amorphous multicomponent oxide with In, Ga and Zn cations in a mole ratio of 3:1:2, O atom (bonded to 1 In and 3 Zn; 3.94 Å from the defect) at an O vacancy (charge +2; the missing O was bonded to 2 In, 1 Ga and 1 Zn; nearest metals In at 2.0 Å, Ga at 2.1 Å, In at 2.6 Å, Zn at 2.8 Å and Zn at 3.2 Å) by LAK on r2SCAN geometries (remark: such values missed their lab check; a learned potential made the glass; includes a lasting rearrangement of the glass; the sign means little, as η is near 1) → oxygen-17 quadrupolar coupling C_Q 2.51 MHz
Si-CH3-terminated α-cristobalite SiO2(101) at 4.9 groups nm⁻², etch step (*O)3Si(CH3) + HF(g) → (*O)2SiF(CH3) + *OH (HF breaking the Si-O back bond), 1.63 nm² cell by HSE06-D3(BJ)//r2SCAN+rVV10 with a ωB97M-V cluster correction (remark: r2SCAN+rVV10 missed its lab check on barriers; a higher saddle may lie on the way; the saddle covers only a later part of the step; the saddle covers only part of the step) → reverse activation energy 0.31 eV
V_Si near the interface in SiO2/4H-SiC model 3, with SiO2 on both polar faces, 5.8 Å into the 4H-SiC from interface 1, the Si face, (0001), of 4H-SiC against SiO2, at a site bonded to 4 C by HISS (remark: one site in one model; the defect moves or rebonds away from this site; includes a wider rearrangement of the stack; the same calculation in HSE06 missed its lab check) → U_eff (q = +1) 0.86 eV, U_eff (q = 0) -0.06 eV
α-alumina, Ca incorporated on the Al sublattice neighboring La incorporated on the Al sublattice, charge 0, spin 1/2, about C1 symmetry, nucleus: Al with 6 O at 1.86 to 1.99 Å, 1.86 Å from the atom with the most spin by r2SCAN on HSE06 geometries (remark: the isotropic part lacks core polarization) → ²⁷Al isotropic hyperfine coupling constant -10.8 MHz, ²⁷Al anisotropic hyperfine constant b (A∥ = a + 2b) 0.61 MHz
otherwise H-covered Si(110), band of the Si-H stretch of SiH bonded to three Si (2 modes per cell) beside the reacting site before the step Si2H6(g) → SiH3* + SiH3* (at two bonded surface atoms (bare Ge and bare Ge)), 1.3 nm² cell by GGA-PBEsol → intensity-weighted mean harmonic frequency 2078 cm-1
free-standing Hf0.5Zr0.5O2 slab (parent phase: tetragonal P42/nmc, orientation: (001), cation layers: 2), indexed on a 3.6 × 3.6 × 5.2 Å cell, Hf and Zr in alternate planes, with 2 H2O taken up on each face per 26 Å² cell by one-shot HSE06 on r2SCAN+rVV10 orbitals and geometries (remark: not checked against measurements; it may have no barrier to the lower form; only metastable) → ΔE vs. bulk m-phase (P21/c) and free H2O at 0 K 235.2 meV per cation
adsorbed NO on Al/Ru-terminated RuAl(110) by rev-vdW-DF2 → shortest N–Ru bond length between adsorbate and surface 1.77 angstrom, N–O bond distance in the adsorbate 1.17 angstrom
amorphous multicomponent oxide with In, Ga and Zn cations in a mole ratio of 2:1:3, In atom (bonded to 5 O; 3.11 Å from the defect) at an O vacancy (charge 0; the missing O was bonded to 2 In and 1 Zn; nearest metals In at 1.7 Å, In at 2.2 Å, Zn at 2.4 Å, In at 3.0 Å and In at 3.1 Å) by HSE06 on r2SCAN geometries (remark: such values missed their lab check, which had only other elements; a learned potential made the glass) → ¹¹⁵In NQCC (C_Q) -309 MHz
Bi3SbTe6 (R-3m, #166), P incorporated on the Te sublattice, an ordered alloy, on the 6c site with 3 Bi neighbours at a mean 3.07 Å, in the growth that favours it most, with chemical potentials relative to the elements of 0 eV for P and -0.22 eV for Te by r2SCAN+rVV10 with HSE06 band edges (remark: not checked against measurements) → ΔE_f(q = +1) with the Fermi energy at the VBM 1.57 eV, ΔE_f(q = -1) with the Fermi energy at the VBM 1.17 eV, defect formation energy with E_F halfway between the VBM and CBM 0.82 eV
monoclinic HfO2 (P21/c), Ba on Hf's site next to F on O's site, on the O site with 3 Hf neighbours at a mean 2.08 Å, net spin 1 μB at charge -2 and 0 μB at charge -3 by r²SCAN (remark: it has rearranged away from the named sites; one charge is never the lowest (negative U); one charge would lose its carrier to a band; the host also self-traps holes; such energies were too low in their lab check) → vertical emission energy for recombination of a valence band hole with the defect in charge state -3 3.91 eV
shorted ferroelectric capacitor with P4mm PbZr0.5Ti0.5O3(001) meeting the terminal Ni plane of NiAl(001) at both interfaces, 16 cation planes thick, ending in (Zr,Ti)O2 below and PbO above, ordered alloy, CsCl-type NiAl strained to fit the film, abrupt single-domain model, polarized away from the top interface, planes counted from the interface that the polarization points away from by r2SCAN+rVV10 (remark: not checked against measurements) → PDOS of cation plane 1 at the Fermi level 0.053 per eV per cation, PDOS of cation plane 2 at the Fermi level 0.0096 per eV per cation, PDOS of cation plane 3 at the Fermi level 0.0013 per eV per cation, PDOS of cation plane 4 at the Fermi level 0.00035 per eV per cation, PDOS of cation plane 5 at the Fermi level 4.3e-05 per eV per cation, PDOS of cation plane 6 at the Fermi level 1.7e-05 per eV per cation
the reaction NiO(iPr-dad)* → Ni(iPr-dad)* + O* on Ni(111), iPr-dad: 1,4-diisopropyl-1,4-diazabutadiene by harmonic transition-state theory on r2SCAN+rVV10//rev-vdW-DF2 (remark: the same calculation in rev-vdW-DF2 missed its lab check on barriers; its magnetic state may differ from rev-vdW-DF2's; the saddle has no imaginary mode on a rigid slab) → base-10 logarithm of the forward reaction rate constant in s⁻¹ at 200 °C 8.8, base-10 logarithm of the forward reaction rate constant in s⁻¹ at 300 °C 9.6, base-10 logarithm of the forward reaction rate constant in s⁻¹ at 400 °C 10.2
am-InGaZnO4, In atom (neighbours O at 2.05, 2.11, 2.15, 2.17, 2.31 and 2.59 Å; nearest metal Zn at 3.06 Å; 5.27 Å from the defect) at an O vacancy holding one H (charge 0; as H on metal; the missing O was bonded to 1 In, 1 Ga and 1 Zn; nearest metals Ga at 1.9 Å, Zn at 1.9 Å, In at 2.5 Å, Ga at 2.6 Å and In at 2.9 Å) by LAK on r2SCAN geometries (remark: a learned potential made the glass; it may ionize in a larger cell; this form is never the stable one in HSE06) → N_s↑ − N_s↓ in the atom's PAW sphere 0.004 electrons, p component of the local spin magnetization in the PAW sphere 0.002 electrons, d-projected spin population within the atomic PAW sphere 0.000 electrons
cyclo[CCCH2CH2CCCH2CH2] adsorbed on Ir(100) by RPBE//rev-vdW-DF2 (remark: the same calculation in rev-vdW-DF2 missed its lab check) → reaction energy of formation from gaseous CH4 and gaseous H2 8.89 eV
O2* → 2 O* on acac-precovered Rh(211) (1.7 acac/nm²), 1.78 nm² cell, acac: acetylacetonate by harmonic transition-state theory on optB88-vdW//rev-vdW-DF2 (remark: the same calculation in rev-vdW-DF2 missed its lab check on clean surfaces' barriers; an adsorbed state may be short-lived) → base-10 logarithm of the forward reaction rate constant in s⁻¹ at 200 °C 11.5, base-10 logarithm of the forward reaction rate constant in s⁻¹ at 300 °C 11.8, base-10 logarithm of the forward reaction rate constant in s⁻¹ at 400 °C 12.0
anatase TiO2 (I41/amd), Mg on Ti's site, net spin 1 μB at charge -1 and 0 μB at charge -2 by r2SCAN + one-dimensional multiphonon theory with HSE06 coupling (remark: one charge is never the lowest (negative U); the host also self-traps holes; from an extrapolated curve; such values missed their lab check badly, and real capture can be far faster) → hole-capture cross section of the -2 charge state at 300 K, direct multiphonon process 1.1e-15 cm²